Computed values

According to HSE06, P_In point defect close to the HfO2/InP(001) interface, In-terminated on the InP side (3.6 Å into the InP from interface 1, the upper cation-terminated (001) face of InP against HfO2, at a site bonded to 4 P) (remark: one site in one model; a metastable level; includes a wider rearrangement of the stack; its depth differs with its charge; this method missed its lab check; includes rebonding) has a vertical CTL from q = +1 to q = +2 with respect to the InP VBM of 0.41 eV, an E_relax after vertical transition (+1 → +2) of 0.81 eV and a mass-weighted distortion ΔQ (+2/+1) of 16.7 amu^½ Å.

At the transition-state theory on RPBE with r2SCAN+rVV10's prefactor level, a single Cu adatom on Ta(110) with Ga in a quarter of its top layer (remark: not checked against measurements; the added element's arrangement is assumed) shows a single-path hopping rate in the most favourable direction at 25 °C of 310000 s⁻¹, a single-path hopping rate in the most favourable direction at 100 °C of 8.1e+06 s⁻¹, a single-path hopping rate in the most favourable direction at 250 °C of 3.3e+08 s⁻¹ and a single-path hopping rate in the most favourable direction at 400 °C of 2.6e+09 s⁻¹.

According to PBE0-D3(BJ)//ωB97X-D3(BJ), the Ru⁺ + NH2⁻ ion-pair channel in electron collisions with gas-phase Ru(NH2) (remark: not checked against measurements; an atom's spin-orbit lowering may be too small) has an Eth (thermochemical, 0 K) of 9.39 eV.

At the LC-ωPBE-D3(BJ)/SMD//B3LYP-D4 level, the aqueous cleavage of the Si-N bond of Si(NH2)2(OH)-NHSiH3 (a cluster model of silicon nitride) by H3PO4 with H3O⁺ (3 further explicit waters, etchant at 1 mol/L, its parts already together, associative path) (remark: this method missed its lab check; probably overstates the barrier, as another protonated group would leave first; ωB97M-V's Si-N barriers are far below those from measured etch rates) shows a ΔG‡ at 25 °C (maximum rise in G from the reactants or any prior minimum) of 53.7 kJ mol⁻¹ and a log10 of the per-bond transition state theory rate in s⁻¹ at 25 °C with 1 M preformed etchant complex of 3.4.

At the r2SCAN with semicore states level, an O atom (bonded to 2 In and 2 Zn at 1.99 to 2.24 Å) in indium zinc oxide (amorphous, 1 In per 2 Zn) (quenched, defect-free, sample ID 2) (remark: such values missed their lab check; a learned potential made the glass) shows a C_Q (e²qQ/h) of ¹⁷O of 2.43 MHz.

According to r2SCAN-D4/SMD//B3LYP-D4, the aqueous reaction of H3PO4 with Ti(OH)3-NH2 (a model cluster for the oxidised surface of titanium nitride) that breaks the Ti–N bond (pathway with the entering group first bound to the metal, at 1 M etchant with 3 more explicit waters) (remark: this method missed its lab check; includes the metal's uptake of water; the metal may hold too few waters) has a reactant-complex free energy at 25 °C, referenced to the free reactants of -25.4 kJ mol⁻¹, a G_rel of the 1st TS (forming Ti–O bond, 25 °C, zero at separated reactants) of -19.0 kJ mol⁻¹, a ΔG for forming the first intermediate, with the bond unbroken and a new non-water ligand on the metal, from the separate reactants at 25 °C of -58.4 kJ mol⁻¹, a G_rel(TS2) at 25 °C (Ti–O bond making, isolated reactants = 0) of -30.7 kJ mol⁻¹, a Gibbs free energy change at 25 °C from the separated reactants to the second intermediate, with the bond intact and a new non-water ligand on the metal center of -60.1 kJ mol⁻¹ and a Gibbs free energy change from the isolated reactants to the third transition state (coupled Ti-N cleavage and H transfer) at 25 °C of -21.8 kJ mol⁻¹.

According to HSE06 on r2SCAN geometries, an O atom (bonded to 2 In and 1 Zn; 2.95 Å from the defect) at an O vacancy holding one H (charge -1; as H on metal; the missing O was bonded to 1 In, 2 Ga and 1 Zn; nearest metals Zn at 1.8 Å, Ga at 2.2 Å, Ga at 2.4 Å, In at 2.5 Å and Ga at 2.9 Å) in amorphous InGaZnO4 (remark: such values missed their lab check; a learned potential made the glass; it may ionize in a larger cell; metals trap two of the electrons, and in HSE06 such forms are almost never as stable as charge +1; includes a lasting rearrangement of the glass) has a C_Q (e²qQ/h) of ¹⁷O of 5.55 MHz.

At the HSE06 level, Sc_{Al} in wurtzite aluminium nitride in P63mc (electrically neutral) shows an on-site spring constant k_min of scandium in the most compliant direction of 19.0 eV/Å², an intermediate principal value of the onsite force-constant tensor Φii of the scandium atom of 24.6 eV/Å² and an on-site spring constant k_max of scandium in the direction of greatest stiffness of 24.6 eV/Å².

At the LAK on r2SCAN geometries level, an O atom (bonded to 3 In and 1 Zn; 3.47 Å from the defect) at an O vacancy (charge +2; the missing O was bonded to 3 In and 1 Zn; nearest metals Zn at 2.1 Å, In at 2.2 Å, In at 2.5 Å, In at 2.7 Å and Zn at 3.4 Å) in indium zinc oxide (amorphous, 1 In per 1 Zn) (remark: such values missed their lab check; a learned potential made the glass) shows a C_Q (e²qQ/h) of ¹⁷O of 2.13 MHz.

At the PBEsol on HSE06 geometries level, Os_{i} in diamond cubic elemental silicon in Fd-3m (charge +1, spin 1/2, about D2d symmetry, nucleus: Si with 4 Si at 2.35 Å, 5.95 Å from the atom with the most spin, mean of 4 alike) (remark: sensitive to the k-mesh) shows a N↑ − N↓ in the atom's Voronoi cell of 0.009 electrons.

According to B2GP-PLYP-D3(BJ)//ωB97X-D3(BJ), gaseous AlH(tBu) (name: (tert-butyl)hydridoaluminium) has an adiabatic ionisation potential (AIP) of 6.34 eV.

At the r2SCAN+rVV10 on rev-vdW-DF2 geometries level, an ordered monolayer of the thiol C12H26S (R-SH → RS* + H*, R = dodecyl, H* on a surface anion) on bare (10-10) surface of GaN (grafting density 4.06 molecules/nm², 2 per simulation cell) (remark: this kind of calculation missed its lab check; such changes were mostly too negative) shows a coating-induced work function change Δφ from the vacuum level shift under flat-band conditions of -0.81 eV.

At the HSE06 level, O at an interstitial site in amorphous In-Ga-Zn oxide (In:Ga:Zn = 2:1:1 at. ratio) (site hosting a peroxide anion at net defect charge 0, cation–O distances 2.09 Å (Ga) and 2.29 Å (In) for one atom, 2.18 and 2.19 Å (both In) for the other, electron chemical potential at the CBM, ½O2 reference state) (remark: a learned potential made the glass; not checked against measurements, and a related check on crystals missed; a single hole may be bound too weakly; one site in one model) shows an E_form, charge state -1 of 0.35 eV.

At the rev-vdW-DF2//r2SCAN+rVV10 level, H2 adsorbed on a full inhibitor layer of 3-hexyne (bound by hexyne → C6H9* + ½ H2; 2.8 per nm²) on bare TiN(100) (1.78 nm² cell) (remark: r2SCAN+rVV10 missed its lab check on layers' densities and losses) shows a molecular adsorption energy (negative if bound) of -0.17 eV.

At the ωB97M-V/SMD//B3LYP-D4 with no outer waters level, [AlCl2(OH)(H2O)3]⁰(aq) (octahedral, S = 0) shows a lowest Al–Cl Wiberg bond index of 0.61, a largest WBI among the Al–Cl bonds of 0.63, an Al-OH bond order (Wiberg) of 0.55, a lowest Wiberg index between aluminum and an aqua ligand of 0.29 and a largest Al–water Wiberg bond order of 0.31.

According to harmonic transition-state theory on r2SCAN+rVV10//rev-vdW-DF2, the reaction of a surface-bound acac ligand with one O adatom yielding surface-bound CH3C(O)CHC(CH2)O and OH on the (211) face of Rh (acac: acetylacetonate) (remark: the same calculation in rev-vdW-DF2 missed its lab check on barriers; a lower path, on which other bonds change too, may exist; the barrier may be too low, as DFT didn't follow the whole path; the slab's lower magnetic state isn't used) has a log10 of the forward reaction rate per site in s⁻¹ at unit coverages and 200 °C of 3.0, a log10 of the forward reaction rate per site in s⁻¹ at unit coverages and 300 °C of 4.4, a log10 of the forward reaction rate per site in s⁻¹ at unit coverages and 400 °C of 5.5 and a log10 of the reverse rate constant in s⁻¹ at 300 °C, per site at unit coverages of 1.3.